Computed values

| Formula | Symmetry | Theory | Result |
|---|---|---|---|
| Ca2MgPd3Al4 | P-4m2 | r2SCAN | Im ε_inter at ħω = 3 eV 3.6; Im ε_inter at ħω = 5 eV 4.6 |
| Mo2CoNi | Pmmm | r2SCAN | dip position in the reflection spectrum 490 nm; reflectivity at the dip wavelength 61 % |